Computed values

At the DFT-r2SCAN level, LiNiI3O9 (P-1) shows a net magnetization of 0.0 μB/atom.